Calculated properties

Crystal  System  Functional  Remark  Se 3d5/2 binding energy shift relative to Se bonded to 2 H in gas-phase H2Se [eV]
gaseous bis(trimethylsilyl)selenium (Se(SiMe3)2)  Se atom (bonded to 2 Si), molecule in vacuo  PBEsol ΔSCF on r2SCAN+rVV10 geometries  its lab check passed, but lacked some of these elements  -2.53
clean Si(100)-p(2×2) surface with asymmetric dimers  Se atom (in HSe; bonded to H, and to Si of the surface) of reacted H2Se (split into HSe (on Si) and H (on Si)), θ = 0.85 nm⁻²  PBEsol ΔSCF on r2SCAN+rVV10 geometries  not checked against measurements; other products may be lower  -2.92